DFT results

crystal  space group  system  functional  result
Pb2HfZrO6  I4/m  -  DFT-PBEsol  density 9.386 g/cm³; mean distance to the nearest neighbour 2.184 Å; lattice constant a 5.759 Å; lattice constant c 8.323 Å; mean distance from the Pb site to its 8 nearest neighbours 2.753 Å
GeVCSn  No. 156  at the lattice parameters of GeTaCSn  DFT-PBEsol  density of states within about 0.2 eV of the Fermi level 0.776 states/eV per atom; mean Fermi velocity 2.602 10⁵ m/s; spin polarisation near the Fermi level 45.15 %; largest spin moment on one atom 1.207 μB
MgYAuPb  No. 216  -1% (001) biaxial strain  MS2  volume 22.7 Å³ per atom
HfMo  P-6m2  on the lattice of HfV  LAK  calculated band gap 0.00 eV